DFT results

## Ti3Ta18Nb3Hg5Cd (space group Cmm2)
r²SCAN results
bulk modulus B: 148 GPa

## magnesium beryllium sulfide (MgBeS2) (space group I-42d)
r²SCAN results
bulk modulus B: 76 GPa

## In3SbAs2 (space group Cmc21)
r2SCAN+rVV10 results
bulk modulus B: 55 GPa

## AgGaAl2P2S2 (space group Pmc21)
r²SCAN results
bulk modulus B: 78 GPa

## MgW2O6 (space group Pmn21)
r2SCAN+U results
bulk modulus B: 141 GPa

## BN (space group P-6m2)
r²SCAN results
bulk modulus B: 130 GPa
lab value: BN (cubic, F-43m): bulk modulus = 400 GPa

## SrCuZnGaS4 (space group Cc)
r²SCAN results
bulk modulus B: 56 GPa

## Ge2NbMo2Te5 (space group I-42m)
r2SCAN+rVV10 results
bulk modulus B: 112 GPa

## Tc3Ge2As (space group P212121)
r2SCAN+rVV10 results
bulk modulus B: 202 GPa

## strontium calcium copper fluoride (SrCa8Cu7F32) (space group Pmmm)
r2SCAN+U results
bulk modulus B: 81 GPa

## Be2GeSiN4 (space group I-4)
r²SCAN results
bulk modulus B: 218 GPa

## CaAl3SiN5 (space group P21)
r²SCAN results
bulk modulus B: 187 GPa

## TiCdAl2As4 (space group I-4)
r²SCAN results
bulk modulus B: 70 GPa

## sodium lutetium fluoride (Na3LuF6) (space group Ia-3)
r²SCAN results
bulk modulus B: 43 GPa

## Ir3PtSn4 (space group Pmna)
r²SCAN results
bulk modulus B: 166 GPa

## Sn2Nb2O7 (space group C2/c)
r2SCAN+rVV10 results
bulk modulus B: 95 GPa